Simulation summary

Sc5Pt2 [Ibam] by r2SCAN => Fermi-level density of states g(E_F) in the presence of SOC 0.93 per eV per atom, SOC-corrected cohesive energy 5.21 eV per atom
La2IrZnC [P4/mmm] by r2SCAN => Fermi-level density of states g(E_F) in the presence of SOC 0.60 per eV per atom, SOC-corrected cohesive energy 5.13 eV per atom
Hf2IrIn [P4/mmm] by r2SCAN => Fermi-level density of states g(E_F) in the presence of SOC 0.63 per eV per atom
Ti8RhBi2 [C2/m] by r2SCAN => Fermi-level density of states g(E_F) in the presence of SOC 0.73 per eV per atom
Ta7Nb9 [Pm-3m] by r2SCAN => Fermi-level density of states g(E_F) in the presence of SOC 1.34 per eV per atom, SOC-corrected cohesive energy 6.86 eV per atom
CsNp2Se6 [C2/m] by r2SCAN+rVV10 => Fermi-level density of states g(E_F) in the presence of SOC 0.40 per eV per atom
Rh5PtGa6 [Immm] by r2SCAN => Fermi-level density of states g(E_F) in the presence of SOC 0.29 per eV per atom
Rh2NiSb [I4/mmm] by r2SCAN => Fermi-level density of states g(E_F) in the presence of SOC 0.70 per eV per atom
In2Bi3 [P1] by r2SCAN+rVV10 => Fermi-level density of states g(E_F) in the presence of SOC 0.48 per eV per atom
ScTa2Fe9 [R-3m] by r2SCAN => Fermi-level density of states g(E_F) in the presence of SOC 0.45 per eV per atom, SOC-corrected cohesive energy 5.10 eV per atom
Pd3Bi2P [Cmcm] by r2SCAN => Fermi-level density of states g(E_F) in the presence of SOC 0.48 per eV per atom
Pt2Cu3Zn [Cmmm] by r2SCAN => Fermi-level density of states g(E_F) in the presence of SOC 0.32 per eV per atom, SOC-corrected cohesive energy 4.17 eV per atom
Hf4CuInN2 [P-6m2] by r2SCAN => Fermi-level density of states g(E_F) in the presence of SOC 0.44 per eV per atom
MnTaSe4 [P2/m] by r2SCAN+rVV10 => Fermi-level density of states g(E_F) in the presence of SOC 0.35 per eV per atom
CaMgAuAl [Amm2] by r2SCAN => Fermi-level density of states g(E_F) in the presence of SOC 0.35 per eV per atom
AgInSn2 [R3m] by r2SCAN => Fermi-level density of states g(E_F) in the presence of SOC 0.45 per eV per atom
Ca2CuAuN [P4/mmm] by r2SCAN => Fermi-level density of states g(E_F) in the presence of SOC 0.38 per eV per atom
Ta3CrAl2C2 [P3m1] by r2SCAN => Fermi-level density of states g(E_F) in the presence of SOC 0.34 per eV per atom, SOC-corrected cohesive energy 6.51 eV per atom
PuRuSi [Pnma] by r2SCAN => Fermi-level density of states g(E_F) in the presence of SOC 0.64 per eV per atom
YNiAuIn [F-43m] by r2SCAN => Fermi-level density of states g(E_F) in the presence of SOC 0.56 per eV per atom
Pd9AuIn2 [P4/mmm] by r2SCAN => Fermi-level density of states g(E_F) in the presence of SOC 0.72 per eV per atom
Ba2InTeS5 [Cmc21] by r2SCAN+rVV10 => Fermi-level density of states g(E_F) in the presence of SOC 0.07 per eV per atom
MnAu4Sn [P4/mmm] by r2SCAN => Fermi-level density of states g(E_F) in the presence of SOC 0.30 per eV per atom
Sr2CeBiO6 [P21/c] by r2SCAN => Fermi-level density of states g(E_F) in the presence of SOC 0.42 per eV per atom
W3Mo5 [Im-3m] by r2SCAN => Fermi-level density of states g(E_F) in the presence of SOC 0.46 per eV per atom
CaMgAu [P-62m] by r2SCAN => Fermi-level density of states g(E_F) in the presence of SOC 0.51 per eV per atom
TiTa5Mn6 [Cmmm] by r2SCAN => Fermi-level density of states g(E_F) in the presence of SOC 0.33 per eV per atom, SOC-corrected cohesive energy 5.28 eV per atom
Y2RhPt [Amm2] by r2SCAN => Fermi-level density of states g(E_F) in the presence of SOC 0.51 per eV per atom, SOC-corrected cohesive energy 5.71 eV per atom
PuTiI4 [C2/m] by r2SCAN+U+rVV10 => Fermi-level density of states g(E_F) in the presence of SOC 0.69 per eV per atom
Y5BiTe4 [Immm] by r2SCAN+rVV10 => Fermi-level density of states g(E_F) in the presence of SOC 0.52 per eV per atom
Mg2RhBi2 [I41/amd] by r2SCAN+rVV10 => Fermi-level density of states g(E_F) in the presence of SOC 0.42 per eV per atom
Mg4IrIn3 [P4/mmm] by r2SCAN => Fermi-level density of states g(E_F) in the presence of SOC 0.36 per eV per atom